{"compound": "HfSnSe₄", "space_group": "P4̄m2, #115", "system": "at 1.5 GPa", "method": "DFT-PBEsol", "volume [Å³ per atom]": 24}
{"compound": "Ta₂NbCrN₄", "space_group": "P3m1, #156", "system": "+3.6% biaxial strain in the (0001) plane", "method": "DFT-PBE", "remark": "doubtful", "volume [Å³ per atom]": 13}
{"compound": "Cu3Au-type NiPt₃", "system": "-3.6% biaxial strain in the (110) plane", "method": "MEAM (force field)", "volume [Å³ per atom]": 14}
{"compound": "TiSiO₄", "space_group": "P2, #3", "system": "-0.5% biaxial strain in the (001) plane", "method": "MACE-MPA-0+D3(BJ) (machine-learned potential)", "volume [Å³ per atom]": 15}
{"compound": "Al3As2Sb", "space_group": "Cm", "method": "DFT-PBEsol", "volume [Å³ per atom]": 25}
{"compound": "Li₃V₃NbO₈", "space_group": "C2/m, #12", "method": "DFT-PBEsol", "volume [Å³ per atom]": 9}
{"compound": "Hf₂ZrTiN₄", "space_group": "Cm, #8", "system": "-1.5% biaxial strain in the (010) plane", "method": "PET-OMAD-S (machine-learned potential)", "volume [Å³ per atom]": 11}
{"compound": "Fe₂Co₃Ni₃", "space_group": "Pmmm, #47", "system": "+1.2% uniaxial strain along [100]", "method": "PET-OMat-S (machine-learned potential)", "volume [Å³ per atom]": 11}